First-principles data

compound, space group, functional, "near-Fermi-level density of states (DOS, window half-width ≈ 0.4 eV) [states/eV per atom]"
intermetallic Mg10LaPd2, P-1, HSEsol, 0.433